Computed values

compound; case; method; remark; stable charge state at the VBM of amorphous HfO₂ [e]; most stable charge state when EF lies at the CBM of a-HfO₂ [e]
an O vacancy near the interface of amorphous HfO2 on amorphous Al2O3; 0.1 Å into the amorphous Al2O3 from interface 1, at a site bonded to 1 Al + 2 Hf; HSE; "one site in one model; shallow levels aren't counted; the defect moves or rebonds away from this site; a lower structure may be missing"; 2; -2